Simulation summary

crystal & space group & theory & volume [Å³ per atom] \\
\hline
trigonal Tl$_{3}$Mg$_{2}$NiF$_{9}$ & P-3m1 & r2SCAN+U & 13.6 \\
triclinic CuGa$_{2}$GeO$_{6}$ & P1 & r2SCAN & 9.7 \\
monoclinic PdCuGe & C2/m & r2SCAN & 14.4 \\
monoclinic Na$_{3}$ScMo$_{2}$O$_{6}$ & C2/m & r2SCAN+U & 11.7 \\
hexagonal Li$_{6}$AsP & P-6m2 & r2SCAN & 15.3 \\
tetragonal Ti$_{2}$CrCo & P4/mmm & r2SCAN & 13.8 \\
tetragonal Au$_{8}$In & I4/mmm & r2SCAN & 17.9 \\
tetragonal Pt$_{3}$AuBe$_{2}$ & P4/mmm & r2SCAN & 13.0 \\
Ti3Rh5Pd & P63/mcm & r2SCAN & 14.4 \\
orthorhombic Sr$_{2}$AuGe$_{2}$Si & Fmmm & r2SCAN & 24.5 \\
monoclinic MnNi$_{6}$Cu$_{5}$ & P2/m & r2SCAN & 11.1 \\
orthorhombic SrGa$_{2}$AlGe & Imm2 & r2SCAN & 21.4 \\